Compound, Space group, Case, Functional, Remark, Result, observed
Bi4 Hg1 In4 Te1, R3m, -, DFT-r2SCAN, -, calculated band gap Eg 0.0 eV, -
Ca1 Cl6 Si1, Fm-3m, -, DFT-PBEsol, doubtful, orientationally averaged effective hole mass (harmonic average) 1.655 m_0, -
C20H16, P-1, pressurized to 4.5 GPa, HSE06+D3, -, calculated band gap Eg 3.6 eV, -
In1 N2 Y3, P63/mmc, pressurized to 8 GPa, WC, -, "near-Fermi-level density of states (DOS, window half-width ≈ 0.4 eV) 0.400 states/eV per atom", -
Ba4 Mg1 Sn4 Sr3, Pm, -, PET-OMat-S (machine-learned potential), -, ΔEf -0.6 eV per atom, -
C1 Mn2, P63/mmc, -, HISS, -, calculated band gap Eg 0.0 eV, -
Co2 Pd1 Pt1, P4/mmm, "ε_[001] = -0.5%, uniaxial", SevenNet-l3i5 (machine-learned potential), -, V/N 14 Å^3/atom, -
Pb6 S1 Se4 Te1, P3m1, -2.4% (0001) biaxial strain, N12, -, "strain energy 8.169 meV/atom; average in-plane normal stress (+ tensile, − compressive) -1.796 GPa", -
In5 Pd1 Y3, P-62m, "ε_[1-100] = -1.5%, uniaxial", PET-MAD-S 1.6 (machine-learned potential), -, V/N 24 Å^3/atom, -
SrPtS2O, Cmcm, -, PET-OMat-S (machine-learned potential), -, lowest zone-centre optic mode frequency (negative when imaginary) -120.2 cm-1, -
Al2 Ru1 Ti1, F-43m, +2.25% (111) biaxial strain, QSGW, -, calculated band gap Eg 0.5 eV, -
LuGaO3, Pm-3m, -, vdW-DF-C09, -, lowest zone-centre optic mode frequency (negative when imaginary) -162.5 cm-1, -
Am1 Br1 O1, -, "two-dimensional structure, in-plane strain: +2.25%, biaxial", TM, doubtful, electron work function 5.3 eV, -
Se1 Te1 Zn2, P-4m2, -, DFT-HSE06, -, V/N 26 Å^3/atom, -
Pb9 Si5 Sn2, R3m, -, PET-OMat-S (machine-learned potential), -, lowest zone-centre optic mode frequency (negative when imaginary) -36.72 cm-1, -
Au1 Bi1 Cs2, Cmcm, -3% (100) biaxial strain, M11, -, calculated band gap Eg 5.2 eV, -
Ag2 Ba1 Mg1 O8 Ta2, P-3, -, DFT-PBEsol, -, V/N 14 Å^3/atom, -
Ga2 Mn2 Si1, P-3m1, "spin-polarized, FM", DFT-PBEsol, -, "near-Fermi-level density of states (DOS, window half-width ≈ 0.4 eV) 0.622 states/eV per atom; spin polarization near EF 11.39 %; largest local magnetic moment (spin contribution) 1.739 μ_B", -
Mo2ReS4Se2, Cm, at 1 GPa, r²SCAN+D3(BJ), -, a-axis length 12.42 Å; lattice constant b 3.214 Å; cell length c 9.597 Å; crystal density 6.688 g/cm³; mean nearest-neighbor separation 2.412 Å; minimum distance from Mo to its nearest neighbors 2.377 Å, -
Fe1 Mo1 V1, P4/nmm, -, MACE-MPA-0 (machine-learned potential), -, K0 263 GPa, -
Cr1 Pd1 Pt1 Rh1, P4mm, -1.5% (100) biaxial strain, DFT-r2SCAN, -, calculated band gap Eg 0.0 eV, -
In4 Li1 Y5, P4/mmm, -, DFT (LDA), -, "near-Fermi-level density of states (DOS, window half-width ≈ 0.2 eV) 0.738 states/eV per atom", -
hexacelsian (BaAl2Si2O8), P-3, -, HSE06+BSE, -, Eb (lowest direct exciton) 1.093 eV; first bright exciton energy EX 5.784 eV; refractive index at 589 nm including excitonic effects 1.682, "BaAl2Si2O8 (celsian, C2/c): refractive index = 1.59 (at 589 nm, single listed value)"
C13H6Se12, P-1, -, rVV10, -, calculated minimum direct energy gap 0.653 eV, -
Cu1 Lu1 O2, R-3m, -, DFT-PBEsol, -, Voigt–Reuss–Hill shear modulus 37.88 GPa; Young's modulus E in the Hill approximation 103.9 GPa; elastic tensor component C11 197.0 GPa; elastic tensor component C12 68.11 GPa; elastic tensor component C13 103.1 GPa, -
Cu5 Si4 W1, P4/mmm, -, TM, doubtful: it includes the strain energy of another functional's geometry, ΔEf 0.2 eV per atom, -
O4 Rb3 Rh1, I4/mmm, "ε_[100] = -3%, uniaxial", revTPSS, -, "near-Fermi-level density of states (DOS, window half-width ≈ 0.2 eV) 0.388 states/eV per atom; spin polarization near EF 99.55 %; largest local magnetic moment (spin contribution) 0.931 μ_B", -
Al2 As1 P1, P-4m2, -, PET-OMAD-S+D3(BJ) (machine-learned potential), -, lowest zone-centre optic mode frequency (negative when imaginary) 102.1 cm-1, -
CdI2-type NiO2, -, -, optB88-vdW, doubtful: it relaxed to a cell whose proportions differ from the given one's by over 8%, electron effective mass 0.77 m_0, -
Hf1 Pd6 Zn1, P4/mmm, -, DFT-r2SCAN, -, ΔEf -0.6 eV per atom, -
Co4 Fe3 Si1, I4/mmm, -, DFT-HSE06, -, "near-Fermi-level density of states (DOS, window half-width ≈ 0.2 eV) 0.118 states/eV per atom; spin polarization near EF 99.98 %; Voigt–Reuss–Hill shear modulus 123.9 GPa; Young's modulus E in the Hill approximation 307.7 GPa; elastic tensor component C11 384.7 GPa; elastic tensor component C12 71.37 GPa", -
Ca1 N2 Sn1, Pmmn, -, DFT-r2SCAN, -, V/N 15 Å^3/atom, -